1. Mn3Ni2O8 (C2/m), substitutional copper on the nickel site, 1 in 8: N12 (remark: doubtful: it includes the strain energy of another functional's geometry) substitutional energy 0.6 eV
2. CoMgO3 (R-3): SCAN+rVV10 (remark: doubtful: it includes the strain energy of another functional's geometry) formation energy -2.0 eV/atom
3. Nb3Ti7, (100) film, about 13 Å thick (on the ordered crystal's own axes), with Ta for the outermost Ti: HSE06 work function Φ 3.7 eV
4. CaNi2O5 (Pmmn), (100) surface, 7.2 Å film: r2SCAN average nearest-neighbor distance 1.748 Å, film thickness measured between the outermost atomic centers 6.075 Å, minimum distance between any two atoms 1.419 Å
5. Ti8C3N2 (C2/m): PET-MAD-S 1.6 (machine-learned potential) min. optical phonon freq. at Γ (imag. as negative) 235.8 cm⁻¹
6. Nb2AgF12 (P-1), sheet, 1 layer: rVV10 work function Φ 8.7 eV
7. (010) PtRuO4 surface (P2_1/c), 4.5 Å film: r2SCAN work function Φ 6.3 eV
8. Ti2SrO5 (C2), neutral titanium vacancy (site 3 of 3), 48-atom cell: PBEsol largest local magnetic moment (spin contribution) 0.738 μ_B
9. (110) AlIr2Ta2Sb surface (I-42d), 6.4 Å film: PET-MAD-S 1.6 (machine-learned potential) E_surf 2.2 J/m^2
10. AgScCdAl (Pmmm): PBEsol volume 19 A^3/atom
11. (100) SnPb4S3Se2 surface (Imm2), 8.4 Å film: revTPSS (remark: doubtful: it includes the strain energy of another functional's geometry) E_surf 0.3 J/m^2
12. Nb6Mo2CoNi3Cu4 (Fmm2): PBEsol net magnetization 0.0 μ_B/atom
13. WTe2, sheet: HISS+SOC conduction band minimum below the vacuum level 3.5 eV
14. TiHfBr6 (P-31m), substitutional selenium on the bromine site, 16.7% Se: LDA electronic DOS in a window of about ±0.4 eV centered on the Fermi energy 0.337 states/eV per atom, net spin magnetic moment per cell 0.000 μ_B, largest local magnetic moment (spin contribution) 0.000 μ_B
15. CaSiN2 (I-42d): PBEsol reciprocal of the direction-averaged inverse hole effective mass 1.272 m0, G_Hill 77.70 GPa, Hill-averaged Young's modulus 197.3 GPa, second-order elastic constant C11 346.6 GPa, second-order elastic constant C12 72.26 GPa
16. Ga3AgPt4Ca2 (P-4m2), neutral gallium vacancy (8-fold site), 30-atom cell: r2SCAN mean outward displacement of first-shell atoms from the defect site 0.057 Å, largest displacement magnitude among host-lattice atoms 0.229 Å
17. CuAuPd4, (110) film, about 12 Å thick, with Ag for the outermost Au: AM05 (remark: doubtful) work function Φ 4.9 eV
18. NbCo2 (Fd-3m), Au substituting for Nb, 1 in 8: PBEsol cell length a 6.644 Å, ⟨dNN⟩ (dopant site, 16-fold coordination) 2.790 Å, per-atom volume change ΔV/V0 -0.067 %
19. SnInPd4Ca2, (10-10) film, about 8 Å thick, with Eu for the outermost Ca: PBEsol computed VBM–CBM gap 0.0 eV
20. DyNiSi2 (Cmcm), (001) surface, 3.9 Å film: PBEsol (remark: not the ground state) electron spin polarization in an energy window around EF -61.72 %, largest local magnetic moment (spin contribution) 4.670 μ_B
21. (001) Al5V4 surface (I4/mmm), 3.5 Å film: r2SCAN work function Φ 4.3 eV
22. La9In3N2 (P-3m1): r2SCAN+D4 electronic DOS in a window of about ±0.4 eV centered on the Fermi energy 0.805 states/eV per atom
23. Ru2B3 (P6_3/mmc), substitutional silver on the ruthenium site, 1 in 16: r2SCAN substitutional energy 4.4 eV
24. AsP (P2_1/m), sheet, 4 layers: optB86b-vdW VBM depth below vacuum 4.9 eV